DFT results

With rev-vdW-DF2, we obtain for an ordered monolayer of the carboxylic acid C12H24O3 (R-COOH → RCOO* + H*, R = 11-hydroxyundecyl, H* on a surface anion) on uncovered (10-10) surface of hexagonal wurtzite-type ZnO (4.47 molecules/nm², 3 per cell) (remark: this kind of calculation missed its lab check; such changes were mostly too negative) a vacuum level shift ΔE_vac on coating, excluding band bending of -0.90 eV.
Calculations on a Si atom (bonded to 3 O and C) of intact adsorbed (3-aminopropyl)triethoxysilane on SiO2 (amorphous, 4.1 surface F per nm²) (adsorbed at a surface density of 0.69 × 10¹⁴ per cm²) with HSE06 ΔSCF on r2SCAN+rVV10 geometries (remark: not checked against measurements; one small patch, and a learned potential made the glass; the surface is metastable, as it has a lower form) yield a core-level Si 2p3/2 binding-energy shift (relative to Si bonded to 3 O and C in gaseous APTES) of 0.73 eV.
With HSE06 on r2SCAN+rVV10 geometries, we obtain for HfO2:La (Pca2₁, 6.25% cation-site substitution, 1.56% of O sites vacant for charge balance) (Hf30La2O63 SQS (one configuration), (111) film strained biaxially by 0%, collective polarization reversal with role reversal of polar and spacer layers) (remark: not checked against measurements; another path to the same state is lower) a ferroelectric switching barrier of 64.7 meV per formula unit.
Calculations on the gas-phase dissociative electron attachment e⁻ + Mg(EtCp)F → Mg(EtCp)⁻ + F with PBE0-D3(BJ)//ωB97X-D3(BJ) (remark: not checked against measurements) yield a thermochemical reaction threshold ΔE(0 K) of 4.90 eV.
With r²SCAN, we obtain for an O vacancy–H complex in the interface region of Al2O3 on the In-terminated (001) surface of InP (0.1 Å into the amorphous Al2O3 from interface 1, the upper cation-terminated (001) face of InP against Al2O3) (remark: one site in one model; one charge is only metastable; includes a wider rearrangement of the stack; the same calculation in HSE06 missed its lab check) a +1/0 trap level above the InP valence band edge of 1.10 eV and a 0/-1 trap level above the InP valence band edge of 1.33 eV.
Calculations on a Ga atom (bonded to 4 O at 1.79 to 1.92 Å) in amorphous Ga2O3 (defect-free, quenched sample 8) with LAK on r2SCAN geometries (remark: such values missed their lab check; a learned potential made the glass) yield a gallium-71 quadrupolar coupling C_Q of 14.7 MHz.
Calculations on the reaction GeH4(g) + Cl* → GeH3* + HCl(g) (exchange with a surface group; the two bonds swap partners) at a surface Ge atom on Cl-covered Ge(111) (1.25 nm² cell) with RPBE//r2SCAN+rVV10 (remark: not checked against measurements) yield a reactant adsorption energy (negative if bound) of 0.08 eV and an energy change on going from the separated reactants to the separated products of 0.16 eV.
With ωB97M-V/SMD//B3LYP-D4, we obtain for aqueous-phase Si–N bond cleavage by H2O in the silicon nitride model cluster SiF3-NHSiH3 (2 additional explicit water molecules, pure water, associative mechanism) (remark: this method missed its lab check; the change with temperature is unreliable; ωB97M-V's Si-N barriers are far below those from measured etch rates) a ΔG‡(80 °C, largest rise from reactants or any earlier minimum) of 50.2 kJ mol⁻¹, a base-10 logarithm of the per-bond Eyring rate (s⁻¹) in neat water at 80 °C of 5.4, a ΔG‡(160 °C, largest rise from reactants or any earlier minimum) of 63.6 kJ mol⁻¹ and a base-10 logarithm of the per-bond Eyring rate (s⁻¹) in neat water at 160 °C of 5.3.